At the r2SCAN level, NaIrTe2 (P63/mmc) (+1.5% biaxial strain in the (0001) plane, other dimensions held) shows a strain energy of 5.692 meV per atom and an average in-plane normal stress (+ tensile, − compressive) of 2.263 GPa.

At the r2SCAN level, rhombohedral CaNiF6 (R-3) (remark: without LO-TO splitting) shows a highest phonon wavenumber at q = 0 (without LO–TO splitting) of 643 cm-1.